| compound | space group | case | functional | remark | result |
|---|---|---|---|---|---|
| TaRh | P4/mmm | - | DFT (PBEsol) | - | length of lattice vector a 2.844 Å; c-axis length 3.822 Å; volumetric mass density 15.25 g cm⁻³; average distance from each atom to its closest neighbor 2.774 Å |
| IrRh₂Pt₁₂ | #87 | under 20 GPa pressure | AM05 | - | density of states within about 0.4 eV of the Fermi energy 1.435 states/eV per atom |
| Sc₃PtZn₂ | #164 | - | PET-OMat-S (machine-learned potential) | without LO-TO splitting | top zone-centre optical mode 236 cm^-1 |
| RhPd | #141 | +2% strain applied along the [001] axis | DFT (r2SCAN) | - | mean ε_trans -0.686 % |
| CaRhO₆Br | #149 | in the SrRhO₆Br lattice | DFT (r2SCAN) | - | bulk modulus 78 GPa |
| Sc2CI2 | P-3m1 | -1.5% biaxial strain in the (0001) plane | M06-SX | - | computed smallest direct gap 2.106 eV |
| Rb₂Pb₂AsP | #160 | - | DFT (PBEsol) | - | computed smallest direct gap 0.726 eV |
| Sb₄GaN₄As | #119 | - | DFT (r2SCAN) | - | computed energy band gap 0.0 eV |